I-phase Cu2MoS4 by r2SCAN+rVV10 -> electron effective mass 1.60 m0
monoclinic Na3LaNd2Te6 (C2/m, #12) by r2SCAN+rVV10 -> electron effective mass 0.47 m0